DFT results

a C dangling bond (backed by three Si) with added F near the interface of Al2O3 on 4H-SiC(0001), 1.1 Å into the 4H-SiC from interface 2, the C face, (000-1), of 4H-SiC against Al2O3; r2SCAN (remark: one site in one model; the site was built around H, so may be tight; a lower structure may be missing; the passivant also bonds to other atoms; includes a wider rearrangement of the stack; not checked against measurements); binding energy (positive if bound) relative to interstitial F 4.8 Å into the 4H-SiC (Fermi level at mid-gap of 4H-SiC): 2.68 eV; binding energy (positive if bound) relative to interstitial F 4.8 Å into the 4H-SiC (Fermi level at the CBM of 4H-SiC): 0.08 eV